crystal, space group, system, functional, result
InSe2(001), "C2/m, monoclinic", "Se-terminated, with In beneath", r2SCAN+rVV10, outward relaxation of surface Se atoms relative to the slab center 0.00 Å
VRh(100), "Cmmm, orthorhombic", "terminated by half a layer of Rh, with V beneath", r2SCAN, outward relaxation of surface Rh atoms relative to the slab center -0.17 Å
Mn(SeO3)2 (manganese(IV) selenite), "P21/c, monoclinic", "(010) surface plane, O-terminated, with O, Se, O and Mn beneath", r2SCAN+U, outward relaxation of surface O atoms relative to the slab center 0.57 Å
sudburyite (palladium antimonide), "P63/mmc, hexagonal", "(0001) surface plane, terminated by half a layer of Sb, with Pd beneath", r2SCAN, outward relaxation of surface Sb atoms relative to the slab center -0.14 Å
alpha-La3Al11(011), -, "terminated by half a layer of Al, with Al and La beneath", r2SCAN, outward relaxation of surface Al atoms relative to the slab center -0.41 Å
UPdGa(10-10), "P-62m, hexagonal", "terminated by half a layer of UPdGa, with Ga beneath", r2SCAN, outward relaxation of surface U atoms relative to the slab center -0.02 Å; outward relaxation of surface Ga atoms relative to the slab center -0.28 Å; outward relaxation of surface Pd atoms relative to the slab center -0.47 Å
Pd3Pb2Se2(0001), "R-3m, rhombohedral", "terminated by half a layer of Pb, with Se beneath", r2SCAN, outward relaxation of surface Pb atoms relative to the slab center -0.24 Å
SrSeO3 (strontium selenite), "P21/m, monoclinic", "(010) surface plane, O-terminated, with SrSeO beneath", r2SCAN, outward relaxation of surface O atoms relative to the slab center -0.23 Å
Zr2Au2In(100), "P4/mbm, tetragonal", "terminated by half a layer of In, with Au beneath", r2SCAN, outward relaxation of surface In atoms relative to the slab center -0.14 Å
La4Se3S, Cmmm, "(110) surface, ending in half a plane of Se over 2 La", r2SCAN+rVV10, outward relaxation of surface Se atoms relative to the slab center -0.11 Å
U2Mo3Si4(100), "P21/c, monoclinic", "Si-terminated, with U beneath", r2SCAN, outward relaxation of surface Si atoms relative to the slab center -0.03 Å
La3SnO2(101), "I4/mmm, tetragonal", "terminated by half a layer of Sn, with La beneath", r2SCAN, outward relaxation of surface Sn atoms relative to the slab center -0.29 Å